Simulation summary

rev-vdW-DF2//r2SCAN+rVV10 gives the reaction Ru(tmm)(CO)3 → Ru(tmm)(CO)2* + CO (Ru(tmm)(CO)3 = tricarbonyl(trimethylenemethane)ruthenium) at a full inhibitor layer of HCOOH (bound by HCOOH + OH* → CHO2* + H2O; 1.4 per nm²) on methylated a-SiO2 slab modeling SiOCH, bearing 2.8 Si-CH3 groups and 1.4 OH groups per nm² (1.45 nm² surface unit cell) (remark: not checked against measurements; one patch of a glass that a learned potential made; the slab may have a lower form) a final-state energy with products adsorbed, relative to reactants at infinite separation of 1.04 eV and a reaction energy from the separated reactants to the separated products of 1.24 eV. HSE06-D3(BJ)//r2SCAN+rVV10 gives the reaction O-H* + MoO2Br2 → O-MoOBr2(OH)* on a-HfO2 with a surface OH coverage of 6.7 per nm² (1.19 nm² surface unit cell) (remark: not checked against measurements; one patch of a glass that a learned potential made) a final-state energy with products adsorbed, relative to reactants at infinite separation of -1.81 eV. r2SCAN+rVV10 gives the reaction SiH2Cl2(g) → SiHCl2* + H* (dissociative adsorption) at two neighbouring top atoms (bare Si and bare Si) on otherwise H-terminated 4H-SiC(0001) (surface cell area 0.98 nm²) (remark: not checked against measurements; its electronic state is in doubt) a reaction energy ΔE, separated reactants → product of -2.79 eV. RPBE//rev-vdW-DF2 gives the reaction Ru(hfac)* + O* → Ru* + CF3C(O)2CHC(CF3)O* on Ru(0001) (hfac: hexafluoroacetylacetonate) (remark: this method puts whole depositions too far uphill) a ΔrE for separately adsorbed species of 0.79 eV. r2SCAN+rVV10//rev-vdW-DF2 predicts that Ir(CH2CHCH2)* + O* → Ir* + CH2CH(CH2)O* on Ir(211) (remark: this method puts whole depositions too far uphill) has a ΔrE for separately adsorbed species of 1.36 eV. RPBE//rev-vdW-DF2 predicts that the decomposition of chemisorbed or physisorbed H2O to surface-bound OH and H on N/Ti-terminated TiN(100) (remark: not checked against measurements) has a ΔrE for separately adsorbed species of -0.17 eV. r2SCAN+rVV10//rev-vdW-DF2 gives H–N bond scission in adsorbed NH to give adatoms on Rh(111) precovered with NH at 6.0 nm⁻² (1.01 nm² surface supercell) (remark: not checked against measurements; the layer rearranges into a higher form than its reference, and a lower one may exist; the slab's lower magnetic state isn't used) a ΔrE for separately adsorbed species of 0.02 eV. RPBE//r2SCAN+rVV10 gives the reaction aniline → C6H6N* + H* (by C-H scission, with the H going to the surface's O) on W(110) with a (2×1) overlayer of 0.5 ML O in threefold hollow sites (1.13 nm² surface unit cell) (remark: not checked against measurements) a final-state energy with products adsorbed, relative to reactants at infinite separation of 1.10 eV. RPBE//r2SCAN+rVV10 gives the reaction pyridine → C5H4N* + H* (by C-H scission) on bare Mo(110) (1.12 nm² cell) (remark: not checked against measurements) a final-state energy with products adsorbed, relative to reactants at infinite separation of -1.32 eV. r2SCAN+rVV10//rev-vdW-DF2 predicts that the surface reaction SiI(ads) + H(ads) → HI(ads) + Si(ads) on Si-terminated PtSi(011) (lattice parameters b < a < c) (remark: not checked against measurements) has a ΔrE for separately adsorbed species of 1.84 eV. r2SCAN+rVV10//rev-vdW-DF2 predicts that F atom transfer from adsorbed AlF3 to the Al-terminated RuAl(100) surface, leaving AlF2* (remark: this method puts whole depositions too far uphill) has a ΔrE for separately adsorbed species of 1.05 eV. optB88-vdW//rev-vdW-DF2 gives the C2H5* + O* → CH3CH* + OH* step on the (111) surface of Cu (remark: not checked against measurements) a ΔrE for separately adsorbed species of 0.13 eV. r2SCAN on r2SCAN+rVV10 geometries gives the reaction Si-OH + HF → Si-F + H2O of one molecule with one Si-OH bond in amorphous SiO2 network averaging 1/6 OH group per Si atom (model stoichiometry Si36O75H6) (for a representative 1.61 Å bond between the Si under attack (bound to 4 O) and the leaving-group O (bound to 1 H and 1 Si, bond angle 127°)) (remark: the same calculation in r2SCAN+rVV10 missed its lab check on reaction energies; the glass is a bond-switching model) an E_products − E_reactants (free molecule and empty glass as reactants, byproduct removed to the gas phase) of -0.33 eV. r2SCAN+rVV10 predicts that the ligand transfer Cl* + Al(CH3)3 → CH3* + AlCl(CH3)2, which hands CH3 to a top Ni atom (originally bonded to 5 Cl) on (10-14) facet of NiCl2 (surface unit cell of 1.44 nm²) (remark: not checked against measurements; its electronic state is in doubt; the product has a lower form) has a reaction energy from the separated reactants to the separated products of 1.05 eV. r2SCAN+rVV10 predicts that the etch step *NbCl2 + *Cl → NbCl3(g) (the Nb is an adatom, and takes Cl from the terrace) on Nb(110) with 3.3×10¹⁴ Cl/cm² on its terrace (surface unit cell of 1.23 nm²) (remark: not checked against measurements; the open-shell product is less sure) has a reaction energy to the separated products of 5.67 eV, a desorption energy of the gaseous reaction product of 5.13 eV and an E_des (from the most stable adsorbed form found) of 5.35 eV. rev-vdW-DF2 predicts that scission of surface-bound Rh(C2H4)(PF3)2 into surface-bound Rh(PF3)2 and C2H4 on the Al/Rh termination of RhAl(110) (remark: this method puts whole depositions too far uphill) has a ΔrE for separately adsorbed species of -0.58 eV. rev-vdW-DF2//r2SCAN+rVV10 predicts that the reaction O-H* + CoCp2 → O-Co(C5H5)* + CpH (CoCp2 = bis(cyclopentadienyl)cobalt) on amorphous Al2O3 with 7.2 OH per nm² (1.11 nm² cell) (remark: not checked against measurements; one patch of a glass that a learned potential made; the slab has a lower form) has a final-state energy with products adsorbed, relative to reactants at infinite separation of 0.12 eV. rev-vdW-DF2//r2SCAN+rVV10 gives the etch step (*N)2(*NH)SiF + SF4(g) → (*N)2SiF2 + *NH(SF3) (SF4 breaking the Si-N back bond (to *NH)) on NH2/NH-terminated β-Si3N4(0001) (6.0 and 6.0 nm⁻², respectively) (surface unit cell of 1.50 nm²) (remark: not checked against measurements) a ΔE_rxn (separated reactants → product) of 3.26 eV. r2SCAN+rVV10//rev-vdW-DF2 predicts that the reaction CHNH2* → NH2* + CH* on Al/Sc-terminated Al3Sc(111) (remark: not checked against measurements) has a ΔrE for separately adsorbed species of -0.54 eV. r2SCAN+rVV10//rev-vdW-DF2 predicts that the reaction of adsorbed WBr5 with adsorbed Si to form adsorbed WBr4 and adsorbed SiBr on the Si-terminated (112) surface of WSi2 in the tetragonal structure (remark: this method puts whole depositions too far uphill; the surface itself rearranges) has a ΔrE for separately adsorbed species of 0.10 eV. rev-vdW-DF2//r2SCAN+rVV10 predicts that the reaction Cl* + H* → HCl(g) (recombinative desorption; both atoms leave one Ge atom) with both atoms from the first of two neighbouring top atoms that aren't dimerised (GeH-Cl and GeH-H) on otherwise H-covered Si(001)-2×1, with its top three layers of Ge (2.36 nm² cell) (remark: not checked against measurements) has a reaction energy to the separated products of 1.09 eV, a reaction energy, final state = products on the surface before desorption of 0.91 eV and an energy cost of desorbing the gaseous product from the surface of 0.18 eV. rev-vdW-DF2 gives the reaction Al(N(CH3)2)(CH3)* → Al(CH3)* + N(CH3)2* on Al-terminated Al3Ti(110) (remark: this method puts whole depositions too far uphill) a ΔrE for separately adsorbed species of 0.24 eV. HSE06-D3(BJ)//r2SCAN+rVV10 gives the etch step HBr(g) → Br (on 2 Zr) + H (on 1 O) (HBr splitting its H-Br bond, starting over Zr and O) on ZrO2(001) (monoclinic, clean surface) (1.07 nm² supercell) (remark: not checked against measurements; the surface is metastable, as it has a lower form) a ΔE (separated reactants → product) of -2.49 eV. PBE0-D3(BJ) on r2SCAN+rVV10 geometries predicts that the reaction Si-O + NH3 → Si-NH2 + H-O of one molecule with one Si-O bond in organosilica glass (SiCOH) with Si:CH3 = 3:2 (model composition Si27C18O45H54) (attack at the Si of one SiO3C1 unit, 1.63 Å bond taken as typical, leaving O shared by 2 Si with a bridging angle of 148°) (remark: the same calculation in r2SCAN+rVV10 missed its lab check on reaction energies; the glass is a bond-switching model) has a ΔrE relative to the infinitely separated molecule and glass, negative if exoergic of 0.62 eV. r2SCAN+rVV10//rev-vdW-DF2 predicts that the reaction Mo(N(CH3)2)3N* + H* → Mo(N(CH3)2)2N* + HN(CH3)2* on Mo/N-terminated β-Mo2N(001) (remark: this method puts whole depositions too far uphill) has a ΔrE for separately adsorbed species of -0.14 eV. r2SCAN+rVV10//rev-vdW-DF2 gives the reaction HI* → H* + I* on Al/Ni-terminated NiAl(110) precovered with 4.3 I per nm² (0.94 nm² cell) (remark: not checked against measurements) a ΔrE for separately adsorbed species of -1.25 eV. rev-vdW-DF2 gives the decomposition of chemisorbed or physisorbed SiH2N(CH3)2 to surface-bound SiHN(CH3)2 and H on Co/Si-terminated CoSi(100) (remark: not checked against measurements) a ΔrE for separately adsorbed species of 0.32 eV. r2SCAN+rVV10 predicts that the etch step *Pt + *O → PtO(g) (the Pt is an adatom, and takes O from the terrace) on Pt(111) with 0.9×10¹⁴ O/cm² on its terrace (surface unit cell of 1.07 nm²) (remark: not checked against measurements; its electronic state is in doubt; the open-shell product is less sure) has a reaction energy to the separated products of 3.98 eV and an E_des (from the most stable adsorbed form found) of 4.04 eV. rev-vdW-DF2 predicts that the reaction CH3CH2CH2CH3* → CH3CH2CH2CH2* + H* on Si-terminated C54-TiSi2(111) (remark: not checked against measurements) has a ΔrE for separately adsorbed species of 0.15 eV. rev-vdW-DF2//r2SCAN+rVV10 predicts that the etch step (*Si)2SnF2 + F2(g) → (*Si)SnF3 + *SiF (F2 breaking the Sn-Si back bond; once the site has reacted with 1 F2; Sn in place of the reacting Si atom) on Si(100)-(2×1), with one F on each dimer atom (1.18 nm² cell) (remark: not checked against measurements) has a ΔE (separated reactants → product) of -6.17 eV. optB88-vdW//rev-vdW-DF2 gives the reaction HCN* → CN* + H* on Co/Si-terminated CoSi2(110) (remark: not checked against measurements) a ΔrE for separately adsorbed species of 0.38 eV. rev-vdW-DF2//r2SCAN+rVV10 gives the reaction OH* + EtOH → OEt* + H2O (EtOH = ethanol) on Mo native oxide, modeled as a-MoO3 with 4.1 OH/nm² (1.46 nm² surface unit cell) (remark: not checked against measurements; one patch of a glass that a learned potential made) a reaction energy from the separated reactants to the separated products of -0.16 eV.